Relaxed structures from a DFT study of In on Hf's site next to Lu on Hf's site in HfO2 (P21/c)

They can include metastable forms and reference structures, such as a clean host or a free molecule. Learned potentials proposed many of the starting structures, and made any amorphous part.

A periodic cell (Hf46InLuO96, charge -2), relaxed in HSE06:
144
Lattice="-4.2489 10.3633 -5.2169 4.2489 10.3633 5.2169 11.0918 -5.1816 -5.2374" pbc="T T T"
In 7.754 5.358 -8.915
O 6.125 6.531 -7.927
O 6.602 3.792 -7.7
O 6.661 9.03 -7.735
O 8.46 0.851 -7.012
O 3.352 6.042 -7.027
O 8.503 6.064 -6.955
O 8.467 11.23 -7.036
Hf 5.094 4.973 -6.767
Hf 5.087 10.137 -6.762
Hf 7.294 2.369 -6.316
Hf 7.314 7.548 -6.326
Hf 2.187 7.556 -6.305
O 8.998 -1.704 -6.033
O 9.018 3.446 -6.034
O 3.911 3.46 -6.031
O 3.923 8.625 -6.041
O -1.104 8.659 -5.998
O 9.026 8.659 -6.03
O 10.779 -3.835 -5.439
O 10.84 1.268 -5.35
O 5.728 11.614 -5.351
O 5.732 1.254 -5.334
O 0.647 6.417 -5.337
O 5.741 6.436 -5.333
O 10.855 6.446 -5.341
O 0.625 11.617 -5.331
O 10.778 11.58 -5.293
O 6.217 3.929 -5.106
O 1.176 9.108 -5.099
O 6.219 9.114 -5.121
O 8.036 1.73 -4.405
O 2.944 6.901 -4.417
O 8.03 6.936 -4.397
O -2.191 12.135 -4.441
O 2.937 12.081 -4.424
O 8.017 12.103 -4.421
Hf 9.787 -2.401 -4.156
Hf 9.76 2.806 -4.152
Hf 9.766 7.998 -4.152
Hf 4.658 13.161 -4.151
Hf 9.766 13.176 -4.154
Hf 4.652 2.811 -4.142
Hf -0.458 7.989 -4.13
Hf 4.659 7.987 -4.148
Hf -0.489 13.162 -4.137
Hf 6.878 0.211 -3.7
Hf 11.986 0.216 -3.714
Hf 1.759 5.394 -3.697
Hf 6.872 5.404 -3.709
Hf 11.974 5.403 -3.716
Hf 1.76 10.573 -3.694
Hf 6.873 10.581 -3.712
Hf 11.982 10.596 -3.716
Hf 6.87 15.762 -3.703
O 3.493 14.661 -3.455
O 8.595 -0.871 -3.43
O 3.484 4.317 -3.42
O 8.593 4.327 -3.438
O -1.553 9.48 -3.382
O 3.497 9.501 -3.425
O 8.592 9.507 -3.428
O 8.57 14.678 -3.426
O 5.319 1.348 -2.731
O 10.411 1.333 -2.741
O 0.206 6.509 -2.712
O 5.308 6.521 -2.733
O 10.397 6.517 -2.738
O 0.201 11.698 -2.717
O 5.308 11.695 -2.735
O 10.407 11.682 -2.719
O 5.302 16.884 -2.734
O 5.79 -1.334 -2.508
O 10.884 3.844 -2.516
O 0.675 3.858 -2.5
O 5.791 3.853 -2.502
O 0.721 9.025 -2.483
O 5.796 9.026 -2.513
O 10.889 9.02 -2.512
O 0.668 14.202 -2.497
O 5.792 14.201 -2.513
O 2.501 0.868 -1.821
O 7.609 0.852 -1.805
O 7.604 6.036 -1.805
O 2.513 6.057 -1.811
O 12.699 6.058 -1.831
O 2.511 11.23 -1.807
O 7.609 11.227 -1.811
O 2.517 16.334 -1.84
Hf 4.226 -0.215 -1.521
Hf -0.902 4.964 -1.52
Hf 4.226 4.966 -1.524
Hf 9.331 4.968 -1.539
Hf -0.895 10.143 -1.52
Hf 4.226 10.145 -1.535
Hf 9.335 10.152 -1.538
Hf -0.883 15.348 -1.518
Hf 4.21 15.326 -1.545
Hf 1.32 2.367 -1.088
Hf 6.437 2.375 -1.091
Hf 11.549 2.376 -1.105
Hf 1.329 7.554 -1.088
Hf 6.437 7.556 -1.096
Hf 11.548 7.563 -1.097
Hf 1.326 12.739 -1.089
Hf 6.444 12.743 -1.092
Lu 1.314 17.959 -1.089
O 8.166 3.442 -0.837
O 3.05 3.473 -0.817
O 13.241 3.464 -0.835
O 3.052 8.642 -0.81
O 8.162 8.634 -0.821
O 3.062 13.798 -0.818
O 4.877 6.441 -0.132
O 9.977 6.44 -0.127
O 4.881 11.611 -0.128
O 5.357 3.918 0.104
O 10.459 3.931 0.093
O 0.232 3.953 0.106
O 0.232 9.109 0.113
O 5.365 9.102 0.083
O 10.46 9.111 0.102
O 0.262 14.278 0.112
O 5.362 14.276 0.113
O 0.14 19.525 0.104
O 2.058 6.907 0.8
O 7.176 6.91 0.797
O 12.281 6.911 0.793
O 2.074 12.077 0.8
O 7.187 12.091 0.794
O 2.096 17.246 0.881
Hf 3.785 7.995 1.086
Hf 8.894 7.99 1.077
Hf 3.787 13.174 1.081
Hf 6.006 5.393 1.53
Hf 5.997 10.575 1.513
O 2.606 4.319 1.804
O 2.565 9.48 1.798
O 7.728 9.497 1.793
O 2.606 14.659 1.813
O 4.396 6.486 2.443
O 4.443 11.714 2.466
O 4.871 9.097 2.642
Hf 3.343 10.165 3.693

A periodic cell (Hf46InLuO96), relaxed in HSE06:
144
Lattice="-4.2489 10.3633 -5.2169 4.2489 10.3633 5.2169 11.0918 -5.1816 -5.2374" pbc="T T T"
In 7.703 5.313 -9.032
O 6.231 6.486 -7.96
O 6.576 9.131 -7.824
O 6.635 3.795 -7.712
O 8.482 0.851 -7.039
O 3.389 6.065 -7.035
O 8.471 11.233 -7.046
Hf 5.118 4.976 -6.753
Hf 5.039 10.174 -6.77
Lu 7.219 7.707 -6.367
Hf 7.307 2.352 -6.324
Hf 2.188 7.554 -6.307
O 9.078 3.368 -6.051
O 9.011 -1.706 -6.033
O 3.91 3.467 -6.034
O 8.428 5.917 -5.992
O 3.902 8.641 -6.025
O 9.132 8.641 -6.027
O -1.239 8.7 -5.95
O 10.799 -3.887 -5.432
O 5.726 1.23 -5.351
O 5.72 11.645 -5.352
O 10.868 11.609 -5.355
O 10.866 1.247 -5.341
O 10.945 6.443 -5.329
O 0.611 6.454 -5.325
O 0.619 11.627 -5.316
O 5.724 6.411 -5.249
O 6.213 3.876 -5.119
O 1.095 9.115 -5.088
O 6.163 9.152 -5.1
O 8.334 6.559 -4.695
O 8.038 1.691 -4.43
O 2.919 6.905 -4.411
O 8.056 12.046 -4.449
O 2.937 12.086 -4.428
O -2.218 12.147 -4.347
Hf 9.778 -2.384 -4.163
Hf 4.629 2.79 -4.154
Hf 9.892 8.034 -4.176
Hf 9.745 2.783 -4.141
Hf -0.48 8.034 -4.089
Hf 4.635 7.978 -4.132
Hf -0.488 13.159 -4.118
Hf 4.654 13.185 -4.145
Hf 9.753 13.16 -4.15
Hf 6.847 0.206 -3.709
Hf 11.978 0.222 -3.723
Hf 6.807 5.317 -3.707
Hf 1.751 5.397 -3.701
Hf 12.017 5.411 -3.699
Hf 1.758 10.59 -3.69
Hf 6.862 10.579 -3.714
Hf 12.02 10.6 -3.707
Hf 6.885 15.758 -3.706
O 8.526 -0.901 -3.42
O 8.543 4.238 -3.4
O 3.477 4.304 -3.413
O 8.537 9.358 -3.425
O 3.468 9.499 -3.416
O 3.469 14.664 -3.394
O 8.587 14.662 -3.416
O -1.612 9.564 -3.25
O 10.411 11.665 -2.752
O 5.284 1.344 -2.722
O 10.408 1.361 -2.734
O 0.195 6.527 -2.716
O 5.296 6.5 -2.703
O 10.437 6.534 -2.75
O 0.171 11.692 -2.683
O 5.314 11.696 -2.742
O 5.319 16.877 -2.73
O 5.77 -1.333 -2.491
O 0.686 3.843 -2.5
O 5.792 3.861 -2.509
O 10.889 3.872 -2.514
O 0.711 9.028 -2.463
O 5.777 9.019 -2.505
O 10.914 9.038 -2.522
O 0.682 14.215 -2.494
O 5.791 14.211 -2.511
O 7.69 6.18 -1.99
O 2.503 0.875 -1.805
O 7.596 0.898 -1.824
O 2.498 6.037 -1.802
O 12.729 6.057 -1.829
O 2.517 11.246 -1.816
O 7.633 11.234 -1.85
O 2.524 16.445 -1.815
Hf 9.334 4.977 -1.563
Hf 4.212 -0.211 -1.513
Hf -0.882 4.961 -1.522
Hf 4.206 4.96 -1.514
Hf 4.226 10.147 -1.533
Hf 9.329 10.127 -1.548
Hf -0.888 15.347 -1.537
Hf 4.232 15.342 -1.527
Hf -0.806 10.099 -1.418
Hf 1.32 2.37 -1.074
Hf 6.426 2.388 -1.077
Hf 11.542 2.381 -1.108
Hf 1.347 7.537 -1.077
Hf 6.441 7.555 -1.106
Hf 11.557 7.556 -1.094
Hf 6.451 12.738 -1.111
Hf 1.366 12.752 -1.093
Hf 1.326 17.933 -1.087
O 3.049 3.446 -0.798
O 8.118 3.53 -0.79
O 13.24 3.471 -0.82
O 3.056 8.641 -0.812
O 8.13 8.676 -0.779
O 3.071 13.836 -0.804
O 4.879 6.439 -0.116
O 9.986 6.436 -0.136
O 4.886 11.622 -0.135
O 0.244 3.931 0.09
O 5.35 3.93 0.108
O 10.463 3.928 0.095
O 0.256 9.101 0.132
O 5.363 9.105 0.101
O 10.453 9.091 0.094
O 0.318 14.294 0.136
O 5.38 14.296 0.1
O 0.189 19.423 0.05
O 7.216 6.844 0.739
O 2.08 6.916 0.804
O 12.302 6.891 0.779
O 2.111 12.091 0.808
O 7.191 12.057 0.773
O 2.064 17.31 0.828
Hf 3.802 7.988 1.078
Hf 8.896 7.981 1.075
Hf 3.815 13.172 1.082
Hf 6.01 5.39 1.521
Hf 6.008 10.57 1.518
O 2.621 4.344 1.795
O 2.622 9.491 1.798
O 7.704 9.452 1.837
O 2.642 14.688 1.8
O 4.459 6.525 2.487
O 4.458 11.69 2.468
O 4.93 9.028 2.705
Hf 3.351 10.146 3.683

A periodic cell (Hf46InLuO96, charge -1, net moment 1 μB), relaxed in HSE06:
144
Lattice="-4.2489 10.3633 -5.2169 4.2489 10.3633 5.2169 11.0918 -5.1816 -5.2374" pbc="T T T"
In 7.753 5.308 -8.958
O 6.131 6.492 -7.96
O 6.597 9.112 -7.791
O 6.622 3.801 -7.715
O 8.498 0.897 -7.048
O 3.35 6.042 -7.026
O 8.585 5.997 -6.957
O 8.466 11.219 -7.026
Hf 5.097 4.988 -6.757
Hf 5.059 10.16 -6.763
Hf 7.296 2.376 -6.322
Hf 2.191 7.556 -6.313
Lu 7.231 7.637 -6.301
O 9.005 -1.701 -6.031
O 3.913 3.462 -6.028
O 9.002 3.54 -6.023
O -1.198 8.629 -6.031
O 3.904 8.632 -6.034
O 9.124 8.613 -6.045
O 10.803 -3.882 -5.423
O 5.74 1.257 -5.35
O 10.851 1.259 -5.347
O 0.634 6.418 -5.345
O 5.657 6.396 -5.268
O 10.893 6.406 -5.332
O 0.627 11.618 -5.329
O 5.726 11.647 -5.349
O 10.848 11.606 -5.343
O 6.234 3.916 -5.111
O 1.11 9.108 -5.115
O 6.149 9.167 -5.087
O 8.059 1.715 -4.438
O 2.905 6.922 -4.398
O 8.068 6.868 -4.364
O -2.198 12.134 -4.371
O 2.936 12.086 -4.418
O 8.037 12.083 -4.429
Hf 9.758 7.975 -4.155
Hf 9.783 -2.4 -4.142
Hf 4.657 2.811 -4.146
Hf 9.759 2.818 -4.138
Hf -0.448 7.967 -4.143
Hf 4.643 7.978 -4.13
Hf -0.483 13.162 -4.126
Hf 4.656 13.172 -4.145
Hf 9.755 13.172 -4.147
Hf 6.869 0.213 -3.712
Hf 11.972 0.21 -3.707
Hf 1.764 5.384 -3.698
Hf 6.86 5.406 -3.696
Hf 11.996 5.402 -3.697
Hf 1.773 10.579 -3.706
Hf 6.86 10.588 -3.704
Hf 11.989 10.576 -3.713
Hf 6.874 15.763 -3.705
O 8.547 -0.891 -3.423
O 3.486 4.313 -3.416
O 8.577 4.292 -3.4
O -1.528 9.45 -3.371
O 3.486 9.51 -3.42
O 8.582 9.489 -3.437
O 3.48 14.678 -3.424
O 8.57 14.663 -3.425
O 5.297 1.335 -2.731
O 10.408 1.365 -2.735
O 0.204 6.502 -2.72
O 5.296 6.521 -2.693
O 10.422 6.512 -2.728
O 0.191 11.681 -2.707
O 5.304 11.699 -2.73
O 10.415 11.678 -2.74
O 5.299 16.88 -2.733
O 5.781 -1.337 -2.506
O 0.678 3.838 -2.496
O 5.783 3.841 -2.499
O 10.902 3.859 -2.516
O 0.771 8.991 -2.49
O 5.786 9.026 -2.492
O 10.897 9.027 -2.511
O 0.678 14.203 -2.496
O 5.785 14.206 -2.507
O 2.496 0.857 -1.794
O 7.6 0.88 -1.822
O 2.508 6.018 -1.796
O 7.597 6.034 -1.784
O 12.727 6.058 -1.826
O 2.498 11.227 -1.802
O 7.614 11.231 -1.812
O 2.501 16.4 -1.804
Hf 4.218 -0.217 -1.525
Hf -0.893 4.959 -1.518
Hf 4.232 4.953 -1.515
Hf 9.327 4.97 -1.533
Hf -0.736 10.069 -1.513
Hf 4.223 10.148 -1.527
Hf 9.331 10.142 -1.545
Hf -0.888 15.325 -1.517
Hf 4.223 15.326 -1.534
Hf 1.318 2.365 -1.069
Hf 6.432 2.381 -1.089
Hf 11.549 2.378 -1.104
Hf 1.364 7.516 -1.073
Hf 6.434 7.555 -1.083
Hf 11.553 7.561 -1.096
Hf 1.334 12.748 -1.072
Hf 6.45 12.743 -1.092
Hf 1.322 17.92 -1.086
O 3.056 3.445 -0.804
O 8.154 3.459 -0.808
O 13.253 3.468 -0.824
O 3.07 8.624 -0.808
O 8.155 8.637 -0.817
O 3.063 13.813 -0.81
O 4.87 6.431 -0.1
O 9.977 6.445 -0.123
O 4.883 11.618 -0.124
O 0.244 3.934 0.1
O 5.36 3.923 0.111
O 10.462 3.936 0.096
O 0.272 9.074 0.119
O 5.361 9.109 0.112
O 10.455 9.111 0.096
O 0.293 14.281 0.129
O 5.365 14.282 0.109
O 0.209 19.431 0.067
O 2.078 6.905 0.817
O 7.174 6.912 0.812
O 12.284 6.905 0.788
O 2.089 12.083 0.811
O 7.187 12.087 0.799
O 2.075 17.255 0.792
Hf 3.798 7.989 1.092
Hf 8.899 7.987 1.076
Hf 3.799 13.167 1.088
Hf 6.007 5.393 1.525
Hf 6.012 10.579 1.519
O 2.624 4.341 1.797
O 2.619 9.495 1.801
O 7.732 9.5 1.797
O 2.622 14.672 1.811
O 4.451 6.524 2.502
O 4.453 11.691 2.474
O 4.93 9.03 2.71
Hf 3.359 10.154 3.695

A periodic cell (Hf46InLuO96, charge -2), relaxed in HSE06:
144
Lattice="-4.2489 10.3633 -5.2169 4.2489 10.3633 5.2169 11.0918 -5.1816 -5.2374" pbc="T T T"
In 7.765 5.353 -8.903
O 6.07 6.492 -7.983
O 6.614 9.095 -7.802
O 6.602 3.779 -7.714
O 8.48 0.856 -7.041
O 3.342 6.031 -7.026
O 8.525 5.965 -6.976
O 8.479 11.24 -7.044
Hf 5.108 4.988 -6.763
Hf 5.08 10.144 -6.768
Hf 7.306 2.368 -6.322
Hf 2.194 7.552 -6.315
Lu 7.303 7.567 -6.338
O 9.005 -1.707 -6.043
O 9.049 3.406 -6.048
O 3.915 3.464 -6.029
O -1.187 8.621 -6.048
O 3.907 8.626 -6.044
O 9.116 8.676 -6.005
O 10.797 -3.867 -5.437
O 5.73 11.648 -5.358
O 5.734 1.254 -5.346
O 10.857 1.252 -5.349
O 0.635 6.417 -5.347
O 5.667 6.394 -5.275
O 10.876 6.439 -5.334
O 0.625 11.614 -5.337
O 10.852 11.619 -5.348
O 6.241 3.912 -5.113
O 1.116 9.106 -5.123
O 6.156 9.168 -5.098
O 8.044 1.712 -4.418
O 2.912 6.924 -4.407
O -2.187 12.141 -4.437
O 2.931 12.087 -4.42
O 8.042 12.084 -4.436
O 8.055 6.914 -4.316
Hf 9.783 -2.4 -4.152
Hf 9.763 2.807 -4.152
Hf 9.758 7.991 -4.151
Hf 4.651 13.167 -4.153
Hf 4.663 2.816 -4.149
Hf -0.44 7.98 -4.137
Hf 4.661 7.982 -4.148
Hf -0.487 13.161 -4.139
Hf 9.765 13.179 -4.147
Hf 6.87 0.208 -3.708
Hf 11.976 0.21 -3.716
Hf 1.764 5.394 -3.699
Hf 6.87 5.414 -3.708
Hf 11.986 5.4 -3.714
Hf 1.756 10.571 -3.693
Hf 6.866 10.585 -3.715
Hf 11.994 10.577 -3.718
Hf 6.873 15.761 -3.707
O 8.552 -0.893 -3.428
O 3.487 4.323 -3.426
O 8.592 4.309 -3.428
O -1.525 9.467 -3.424
O 3.486 9.505 -3.425
O 8.587 9.51 -3.425
O 3.48 14.684 -3.435
O 8.56 14.657 -3.428
O 5.3 1.335 -2.732
O 10.413 1.353 -2.741
O 0.196 6.508 -2.722
O 5.301 6.526 -2.702
O 10.422 6.507 -2.728
O 0.211 11.706 -2.719
O 5.308 11.699 -2.741
O 10.416 11.668 -2.747
O 5.296 16.879 -2.738
O 5.779 -1.341 -2.51
O 0.68 3.845 -2.51
O 5.783 3.843 -2.504
O 10.903 3.853 -2.514
O 0.74 9.013 -2.498
O 5.792 9.027 -2.499
O 10.896 9.02 -2.516
O 0.68 14.219 -2.498
O 5.779 14.205 -2.511
O 2.504 0.858 -1.817
O 7.602 0.863 -1.813
O 2.503 6.046 -1.805
O 7.589 6.015 -1.775
O 12.725 6.056 -1.831
O 2.512 11.236 -1.808
O 7.612 11.232 -1.809
O 2.497 16.403 -1.804
Hf 4.219 -0.218 -1.531
Hf -0.89 4.957 -1.523
Hf 4.227 4.966 -1.526
Hf 9.33 4.967 -1.541
Hf -0.897 10.142 -1.529
Hf 4.224 10.148 -1.539
Hf 9.333 10.147 -1.546
Hf -0.881 15.334 -1.517
Hf 4.219 15.328 -1.538
Hf 1.325 2.365 -1.084
Hf 6.433 2.374 -1.093
Hf 11.554 2.379 -1.109
Hf 1.332 7.557 -1.084
Hf 6.436 7.553 -1.091
Hf 11.553 7.555 -1.103
Hf 1.325 12.743 -1.084
Hf 6.453 12.747 -1.098
Hf 1.323 17.935 -1.083
O 8.159 3.447 -0.824
O 3.059 3.461 -0.825
O 13.256 3.476 -0.822
O 3.06 8.638 -0.811
O 8.158 8.631 -0.826
O 3.063 13.812 -0.82
O 4.869 6.435 -0.107
O 9.971 6.442 -0.13
O 4.888 11.618 -0.134
O 0.246 3.936 0.086
O 5.359 3.926 0.105
O 10.459 3.937 0.094
O 0.25 9.1 0.123
O 5.36 9.107 0.104
O 10.456 9.109 0.093
O 0.311 14.293 0.124
O 5.365 14.285 0.103
O 0.215 19.454 0.079
O 2.073 6.916 0.807
O 7.171 6.917 0.81
O 12.273 6.907 0.783
O 2.09 12.077 0.799
O 7.187 12.095 0.797
O 2.075 17.263 0.797
Hf 3.788 7.995 1.085
Hf 8.9 7.985 1.07
Hf 3.799 13.168 1.075
Hf 6.001 5.396 1.522
Hf 6.014 10.581 1.508
O 2.625 4.337 1.797
O 2.617 9.499 1.8
O 7.737 9.503 1.782
O 2.627 14.672 1.8
O 4.454 6.538 2.494
O 4.455 11.693 2.461
O 4.932 9.04 2.709
Hf 3.362 10.161 3.699

A periodic cell (Hf46InLuO96, charge -1, net moment 1 μB), relaxed in HSE06:
144
Lattice="-4.2489 10.3633 -5.2169 4.2489 10.3633 5.2169 11.0918 -5.1816 -5.2374" pbc="T T T"
In 7.753 5.351 -8.92
O 6.127 6.532 -7.933
O 6.599 3.786 -7.703
O 6.663 9.029 -7.742
O 8.464 0.884 -7.062
O 3.357 6.041 -7.033
O 8.514 6.06 -6.983
O 8.478 11.232 -7.036
Hf 5.095 4.971 -6.769
Hf 5.091 10.14 -6.765
Hf 7.286 2.374 -6.309
Hf 7.307 7.542 -6.34
Hf 2.208 7.555 -6.324
O 8.997 -1.687 -6.06
O 3.912 3.461 -6.035
O 9.004 3.459 -6.013
O 3.932 8.622 -6.047
O -1.085 8.677 -5.969
O 9.019 8.652 -6.037
O 10.778 -3.838 -5.442
O 10.84 1.266 -5.357
O 5.732 11.617 -5.351
O 5.729 1.252 -5.332
O 0.638 6.437 -5.332
O 5.737 6.432 -5.337
O 10.85 6.428 -5.343
O 0.635 11.625 -5.335
O 10.842 11.573 -5.268
O 6.215 3.925 -5.104
O 1.217 9.134 -5.102
O 6.223 9.11 -5.126
O -2.179 12.106 -4.455
O 8.043 1.715 -4.418
O 2.936 6.91 -4.418
O 8.024 6.915 -4.416
O 2.946 12.104 -4.421
O 8.028 12.091 -4.427
Hf 9.791 -2.396 -4.162
Hf 9.737 7.972 -4.161
Hf 9.759 13.177 -4.154
Hf 4.651 2.809 -4.142
Hf 9.758 2.805 -4.149
Hf -0.304 8.045 -4.128
Hf 4.664 7.986 -4.149
Hf -0.491 13.157 -4.14
Hf 4.67 13.173 -4.149
Hf 6.879 0.207 -3.701
Hf 11.988 0.212 -3.715
Hf 1.771 5.391 -3.695
Hf 6.863 5.395 -3.704
Hf 11.969 5.4 -3.715
Hf 11.891 10.508 -3.68
Hf 1.794 10.608 -3.693
Hf 6.871 10.577 -3.717
Hf 6.872 15.762 -3.709
O 8.597 -0.873 -3.433
O 3.484 4.315 -3.418
O 8.586 4.319 -3.428
O -1.611 9.343 -3.363
O 3.511 9.511 -3.429
O 8.594 9.498 -3.423
O 3.494 14.676 -3.442
O 8.574 14.68 -3.434
O 5.322 1.35 -2.734
O 10.42 1.331 -2.742
O 0.226 6.533 -2.714
O 5.303 6.518 -2.731
O 10.395 6.523 -2.734
O 0.194 11.684 -2.725
O 5.312 11.697 -2.738
O 10.387 11.675 -2.713
O 5.305 16.881 -2.73
O 5.789 -1.335 -2.51
O 10.886 3.847 -2.52
O 0.652 3.867 -2.51
O 5.789 3.854 -2.498
O 0.737 9.046 -2.496
O 5.802 9.021 -2.515
O 10.892 9.028 -2.513
O 0.667 14.199 -2.488
O 5.797 14.205 -2.518
O 2.502 0.877 -1.832
O 7.613 0.857 -1.806
O 7.605 6.043 -1.806
O 2.513 6.051 -1.806
O 12.694 6.053 -1.827
O 2.516 11.234 -1.802
O 7.601 11.222 -1.809
O 2.508 16.335 -1.782
Hf 4.226 -0.198 -1.534
Hf -0.899 4.984 -1.53
Hf 4.227 4.965 -1.517
Hf 9.329 4.97 -1.539
Hf -0.9 10.129 -1.516
Hf 4.237 10.147 -1.536
Hf 9.31 10.151 -1.522
Hf -0.884 15.345 -1.518
Hf 4.218 15.324 -1.54
Hf 1.316 2.369 -1.092
Hf 6.443 2.382 -1.094
Hf 11.552 2.375 -1.109
Hf 1.339 7.554 -1.081
Hf 6.432 7.552 -1.091
Hf 11.547 7.558 -1.089
Hf 1.323 12.732 -1.088
Hf 6.445 12.747 -1.097
Lu 1.317 18 -1.128
O 3.045 3.473 -0.814
O 8.168 3.452 -0.828
O 13.254 3.455 -0.838
O 3.055 8.643 -0.815
O 8.155 8.629 -0.812
O 3.063 13.788 -0.828
O 4.875 6.441 -0.125
O 9.975 6.439 -0.122
O 4.876 11.623 -0.128
O 5.356 3.925 0.113
O 10.47 3.932 0.089
O 0.234 3.952 0.1
O 0.231 9.103 0.105
O 5.364 9.109 0.08
O 10.456 9.109 0.099
O 0.239 14.253 0.117
O 5.361 14.289 0.105
O 0.155 19.511 0.104
O 2.06 6.908 0.799
O 7.167 6.911 0.818
O 12.285 6.916 0.785
O 2.059 12.098 0.814
O 7.186 12.094 0.787
O 2.167 17.23 0.892
Hf 3.784 7.999 1.08
Hf 8.891 7.986 1.083
Hf 3.784 13.177 1.07
Hf 6.001 5.388 1.54
Hf 5.996 10.585 1.505
O 2.609 4.315 1.809
O 2.566 9.489 1.79
O 7.723 9.497 1.796
O 2.605 14.725 1.756
O 4.4 6.493 2.451
O 4.441 11.721 2.462
O 4.87 9.106 2.634
Hf 3.338 10.171 3.689
